As measured, CsF (Fm-3m) has a Debye temperature of 245 K (from measurements near half the Debye temperature). Calculations on CsF (F-43m) with DFT-PBEsol yield a polycrystalline transverse sound velocity of 0.772 km s⁻¹ and a θ_D from the mean sound velocity of 80.42 K. With GFN1-xTB (tight binding), we obtain for ZrSi5N8 (Pm) a polycrystalline transverse sound velocity of 3.931 km s⁻¹ and a θ_D from the mean sound velocity of 574.3 K.